## amorphous InGaZnO4 of low density (5.53 g/cm³), In atom (bonded to 6 O; 3.80 Å from the defect) at an O vacancy (charge 0; the missing O was bonded to 3 In; nearest metals In at 1.8 Å, In at 2.3 Å, In at 2.3 Å, Ga at 3.6 Å and Zn at 3.6 Å)
LAK on r²SCAN geometries results
remark: such values missed their lab check, which had only other elements; a learned potential made the glass
QCC C_Q for In-115: -189 MHz